TiSn2O6 in P-421m, (110) surface by r²SCAN -> r2SCAN molecular adsorption energy of H$_{2}$ -0.20 eV
Sc$_{8}$Se$_{3}$S$_{4}$ (010) surface in No. 12 by r²SCAN -> r2SCAN molecular adsorption energy of H$_{2}$ -0.20 eV